DFT results

1. Co2Rh3 (R-3m, #166): DFT-r2SCAN net spin moment 0.00 Bohr magnetons per atom